DFT results

Q: What does r²SCAN on r²SCAN+rVV10 geometries give for a free-standing (001) film of 6 cation layers cut from polar orthorhombic (Pca21) ZrO2 (polar axis c, 1×2 cell, with 2 × (OH⁻ added on the positive face and H⁺ added on the negative face), doped with 1 Ge for Zr per 53 Å² cell, dopants in the outermost cation layer at the polarization's negative face) (remark: not checked against measurements)?
A: The solution energy (taking up rutile GeO2 and giving off monoclinic ZrO2) is -0.600 eV per Ge.